When an O vacancy with added 2 H near the interface of amorphous SiO2 on amorphous InGaZnO4 (0.3 Å into the amorphous SiO2 from interface 1) is calculated with DFT-HSE06 (remark: one site in one model; a nearby site is lower; a lower state of another sort isn't counted; the passivant doesn't stay bonded at the defect; its depth differs with its charge; not checked against measurements), the binding energy relative to 2 separated H interstitials 4.1 Å deep in amorphous SiO2 (positive for binding), with the Fermi level at the a-InGaZnO4 VBM is 0.32 eV.